Calculated properties

According to TM, MgAs$_2$ (space group Cmce) has a volume of 21 Å³ per atom.